Simulation summary

Calculations on a single Mn adatom on monolayer 1T-PtSe2 with r2SCAN+rVV10 (remark: may depend on the cell and k-mesh) yield a shortest adatom–Se bond length at the saddle point of the hop with the lowest activation energy of 2.33 Å, an elevation above the unadsorbed surface's outermost atom at the activated state of the easiest hop of 0.34 Å, a Bader charge at the saddle point for the most favorable hop of 1.05 e and an adatom spin moment magnitude (Hirshfeld) at the lowest-barrier hopping saddle point of 4.06 μB.
With r2SCAN+rVV10, we obtain for an adsorbed Ag monomer on ML 1T-HfSe$_2$ (remark: may depend on the cell and k-mesh) a closest Se separation at the energetically most favourable adsorption site of 2.64 Å, a Δz from the clean surface's topmost atom, at the most stable binding site of 1.41 Å, a Bader charge in the most favourable adsorption site of 0.43 e and an unsigned Hirshfeld spin moment of the adatom in its ground-state adsorption site of 0.00 μB.